crystal, system, method, remark, "base-10 logarithm of the reaction rate in s⁻¹ per unoccupied site, starting from the gaseous reactant at 1 Torr and 250 °C", "base-10 logarithm of the reaction rate in s⁻¹ per unoccupied site, starting from the gaseous reactant at 1 Torr and 600 °C", log base 10 of the per-second reaction rate constant of the adsorbed species at 25 °C, log base 10 of the per-second reaction rate constant of the adsorbed species at 250 °C, log base 10 of the per-second reaction rate constant of the adsorbed species at 600 °C
(101̄0) surface of β-Si₃N₄ terminated by NH₂ (4.5 nm⁻²) and NH (4.5 nm⁻²), "etch step (*N)2SiF2 + HF(g) → (*N)SiF3 + *NH (HF breaking the Si-N back bond, with a neighbouring group of the surface as the proton's relay; once the site has reacted with 1 HF), 1.32 nm² surface cell", transition-state theory on r²SCAN+rVV10, this method missed its lab check on barriers, -2.6, -0.4, -12.0, -1.5, 4.2